Crystal; Functional; Work of interfacial separation [J/m2]; Shortest interatomic distance across the interface [Å]; ΔΦ (film relative to the substrate) [eV]
tetragonal Hf5Te4(110) grown on tetragonal Ti5Te4(110); r²SCAN+rVV10; 0.980; 2.80; -0.343